compound & space group & method & other spins edge below the valence band top [eV] & other spins edge above the conduction band bottom [eV] \\
\hline
CaCu$_{3}$Cr$_{2}$Sb$_{2}$O$_{12}$ & Pn$\bar{3}$, #201 & r²SCAN+U & 0.65 & 1.19 \\
CaNi$_{2}$O$_{4}$ & Pbcm, #57 & r²SCAN+U & 0.29 & 1.67 \\
KNp(SO$_{4}$)$_{2}$ & P$\bar{1}$, #2 & r²SCAN+U & 2.23 & 0.83 \\
K$_{2}$TlCeBr$_{6}$ & P2$_{1}$/c, #14 & r²SCAN+U & 0.95 & 0.86 \\
PbIn2PaCl8 & P2/m & r²SCAN+rVV10 & 1.07 & 0.31 \\
K$_{4}$LaCe$_{3}$S$_{8}$ & R$\bar{3}$m, #166 & r²SCAN+rVV10 & 2.06 & 0.12 \\
Rb$_{3}$Co$_{2}$PaO$_{6}$ & C2/m, #12 & r²SCAN+U & 0.20 & 0.07 \\
Rb$_{2}$Pd$_{4}$U$_{6}$Se$_{17}$ & P4/mnc, #128 & r²SCAN+rVV10 & 0.61 & 0.40 \\
CaCdMnF$_{6}$ & P4$_{2}$nm, #102 & r²SCAN+U & 2.54 & 0.27 \\
C$_{16}$H$_{28}$CoN$_{10}$O$_{10}$ & P$\bar{1}$, #2 & r²SCAN+rVV10 & 0.67 & 0.82 \\
Rb$_{2}$Ac$_{2}$PaS$_{6}$ & C2/m, #12 & r²SCAN+rVV10 & 2.26 & 0.11 \\
CaNiCoF$_{6}$ & P4$_{2}$nm, #102 & r²SCAN+U & 0.82 & 0.22 \\
SrCaNiF$_{6}$ & P$\bar{3}$1c, #163 & r²SCAN+U & 0.16 & 0.43 \\
C22H26CuF6N6O2Si & P-1 & r²SCAN+rVV10 & 0.10 & 1.10 \\
KNaAmF$_{6}$ & P$\bar{1}$, #2 & r2SCAN meta-GGA & 1.47 & 1.90 \\
Cs$_{2}$AmBr$_{5}$ & Pnma, #62 & r²SCAN+rVV10 & 1.04 & 2.55 \\